* KInO2 in R-3m: r2SCAN meta-GGA dn_avg/dP -1.50 10⁻³ per GPa, maximum stress-optic constant C 4.6 per TPa, maximum M_2 (longitudinal acoustic mode) 1.60 10⁻¹⁵ s³/kg